According to DFT-PBEsol, paraelectric lithium tantalate (remark: doubtful) has a mean electron effective mass of 0.62 m_e.
Experimentally, Al0.5In0.5P (alloy, F-43m) has a smallest direct gap of 2.61 eV (film, 6e+17 carriers per cm³, p-type cladding layer in laser structure, photoreflectance). At the GW (G₀W₀@PBEsol) level, InAlP2 [P-4m2] shows a theoretical band gap of 2.2 eV.
At the PBE+D3(BJ) level, a sheet of Bi2Te2Se (two layers, parallel, Te over Se) shows an ionization energy of 5.0 eV.
According to optB88-vdW, intermetallic HfCoNi [#115] (SL with (m, n) = (2, 2)) has a net magnetic moment of 0.1 μB/atom.